Simulation summary

ωB97M-V//r2SCAN+rVV10 gives SiMe3(NHSiMe3) adsorbed on amorphous SiO2 with 4.1 Si-CH3 per nm² (coverage 0.69 per nm², intact) (remark: not checked against measurements; one small patch, and a learned potential made the glass) an E_slab+ads − E_slab − E_ads,free of -0.70 eV. HISS predicts that an O vacancy with added 2 H near the interface of amorphous Al2O3 on amorphous InGaZn4O7 (0.1 Å into the amorphous Al2O3 from interface 1) (remark: one site in one model; shallow levels aren't counted; the passivant doesn't stay bonded at the defect) has an energetically favored charge state with the Fermi level at the top of the valence band of amorphous InGaZn4O7 of 4 e and a stable charge state with the Fermi level at the conduction band minimum of a-InGaZn4O7 of 2 e. ωB97X-D3(BJ) predicts that gaseous c-C4H7F⁺ (doublet, cation of: fluorocyclobutane) has a Hirshfeld charge of the fluorine atom of 0.03 e, a sum of Hirshfeld atomic charges in the CH group of 0.30 e, a lowest sum of Hirshfeld atomic charges over one CH2 group of 0.17 e, a most positive CH2 group charge (Hirshfeld) of 0.30 e, an unpaired spin population on fluorine from Hirshfeld analysis of 0.10 and a Hirshfeld spin population on the CH group of 0.28. r2SCAN+rVV10//rev-vdW-DF2 predicts that the bond scission of adsorbed SiH2N(CH3)2 that gives SiHN(CH3)2* and H* on molybdenum (110) (remark: not checked against measurements) has a reaction energy with each species adsorbed separately of -0.38 eV. DFT (r2SCAN) predicts that F interstitial at the interstitial-type Frank partial dislocation in silicon in Fd-3m, cubic (Burgers vector 1/3⟨111⟩, line along ⟨110⟩, fault plane (111), core structure: 5/7 ring, with every atom fourfold, one defect per 15.4 Å of line) (remark: this method missed its lab check) has an Eb to the dislocation (q = +1, Eb > 0 attractive) of 1.19 eV and an Eb to the dislocation (q = -1, Eb > 0 attractive) of 1.22 eV. r2SCAN+rVV10 predicts that N2H4 over Ru(0001) partly covered by a (2×2) O adlayer of one-quarter monolayer in hcp threefold hollows (coverage 0.99 per nm², intact) has a surface deformation energy of 0.06 eV, an adsorbate preparation energy of 0.14 eV, an interaction term of the adsorption energy, with adsorbate and surface in their deformed geometries of -2.04 eV, a ΔEc,nl on adsorption (nonlocal dispersion term) of -0.30 eV, a zero-point vibrational energy difference upon adsorption of 0.09 eV and a highest harmonic wavenumber of the adsorbate of 3486 cm-1. r2SCAN ΔSCF on r2SCAN+rVV10 geometries predicts that an As atom (in AsH2; bonded to 2 H, and to Ge of the surface) of reacted AsH3 (split into AsH2 (on Ge) and H (on Ge)) on bare Ge(100), with buckled dimers (p(2×2)) (coverage 0.78 per nm²) (remark: its lab check passed, but had no case like this; its calibration, in a metal, may not carry over; other products may be lower) has a binding energy Eb of the arsenic 3d5/2 level with respect to the vacuum level of the surface without adsorbates (calibrated to one measured line) of 46.08 eV. PBEsol on r2SCAN+rVV10 geometries gives a free-standing (111) film of 5 cation layers cut from polar orthorhombic (Pca21) ZrO2 (polar axis c, at +1.5% biaxial strain, bare) (remark: not checked against measurements) an energy of the bulk counterpart under the same strain above the strain-free bulk P21/c phase of 73.2 meV per cation and a vacuum level difference between the polar faces (positive minus negative) of -1.07 eV. HSE06 ΔSCF on r2SCAN+rVV10 geometries gives a C atom (bonded to 3 H and N; one of 2 alike) of intact adsorbed SiMe3(NMe2) on hydroxylated m-HfO2(-111) with terminal and bridging OH coverages of 2.3 and 2.3 nm⁻² (coverage 0.76 per nm²) (remark: its lab check passed, but had no case like this) a binding energy Eb of the carbon 1s level with respect to the vacuum level of the surface without adsorbates (calibrated to one measured line) of 290.52 eV. RPBE + dilute-defect thermodynamics predicts that antisite Sc on the Si sublattice (Sc_Si) in scandium monosilicide in Cmcm, orthorhombic (remark: not checked against measurements) has an apparent defect formation energy at 300 °C, stoichiometric composition of 3.91 eV, an effective formation energy at 300 °C with 0.2 at.% excess Sc of 0.04 eV and an effective formation energy at 300 °C with 0.2 at.% excess Si of 6.56 eV. HSE06 ΔSCF predicts that an O atom (bonded to 3 Al at 1.73 to 1.89 Å; 2.9 Å from the defect's centre; 3.2 Å into the amorphous Al2O3 from the interface) at an O vacancy with added N (charge -1; 5.3 Å into the amorphous Al2O3 from the interface) in a stack of amorphous Al2O3 on amorphous In3GaZn2O8 (remark: atoms' shifts narrowly missed their lab check; one small model of the interface; includes this model's interface dipole) has an O 1s binding energy shift relative to the average inside the defect-free amorphous In3GaZn2O8 of 0.17 eV. DFT (r2SCAN) gives an O atom (bonded to 1 In and 2 Ga; 2.87 Å from the defect) at an O vacancy (charge +2; the missing O was bonded to 3 Ga; nearest metals Ga at 1.7 Å, Ga at 2.1 Å, Ga at 2.2 Å, Ga at 2.4 Å and Ga at 3.2 Å) in amorphous In-Ga oxide (In:Ga = 1:5) (remark: not checked against measurements; a learned potential made the glass; without the cell's charged background, about 0.2 eV higher per unit of positive charge; with the core hole its sign may differ) an initial-state O 1s binding energy relative to the average for oxygen in the defect-free film of 0.47 eV and an initial-state oxygen 1s core-electron binding energy minus that of the same atom without the defect of 0.53 eV.